At the DFT (PBE) level, HfTaWC3 (C2/c) shows a crystal density of 14.15 g/cc, a nearest-neighbor distance averaged over all atoms of 2.215 angstrom, a cell parameter a of 5.508 angstrom, a cell length b of 9.529 angstrom, a cell parameter along the c axis of 5.498 angstrom and a lattice angle β of the conventional cell of 109.6 °.

According to DFT (PBEsol), HfS₈TiZr₂ (R3m, No. 160) has a crystal density of 5.175 g/cc, a nearest-neighbor distance averaged over all atoms of 2.504 angstrom, a cell parameter a of 4.642 angstrom, a cell parameter along the c axis of 34.32 angstrom and a mean radius of the first coordination shell around the sulfur site of 2.839 angstrom.